First-principles data

DFT (LDA) gives Hg<sub>2</sub>O (space group Pn-3m, no. 224) an E<sub>form</sub> of -0.01 eV per atom.